Computed values

DFT-r2SCAN run on RuCo2Ga3 (space group P4/mmm) finished: elastic constant C33 = 325.8 GPa, elastic constant C44 = 117.1 GPa, Poisson's ratio (Hill average) = 0.289, longitudinal speed of sound in a polycrystal = 5.942 km/s, transverse speed of sound in a polycrystal = 3.235 km/s, elastic Debye temperature = 466.5 K
DFT-PBEsol run on hexagonal GaPtZr (space group P6₃/mmc) finished: elastic constant C33 = 188.8 GPa, elastic constant C44 = 51.24 GPa, Poisson's ratio (Hill average) = 0.322, longitudinal speed of sound in a polycrystal = 4.647 km/s, transverse speed of sound in a polycrystal = 2.379 km/s, elastic Debye temperature = 310.4 K
LC-ωPBE run on tetragonal Al₂CuAgSe₄ (space group I4̄) finished: elastic constant C33 = 93.99 GPa, elastic constant C44 = 34.80 GPa, Poisson's ratio (Hill average) = 0.336, longitudinal speed of sound in a polycrystal = 4.620 km/s, transverse speed of sound in a polycrystal = 2.298 km/s, elastic Debye temperature = 271.9 K
DFT-PBEsol run on tetragonal SnZr₂HfO₈ (space group P4̄2m) finished: elastic constant C33 = 359.4 GPa, elastic constant C44 = 35.40 GPa, Poisson's ratio (Hill average) = 0.387, longitudinal speed of sound in a polycrystal = 6.303 km/s, transverse speed of sound in a polycrystal = 2.709 km/s, elastic Debye temperature = 409.0 K